* C$_{7}$H$_{20}$ClO$_{2}$PSi$_{2}$ (P$\bar{1}$, triclinic): r²SCAN+rVV10 theoretical minimum direct band gap 6.20 eV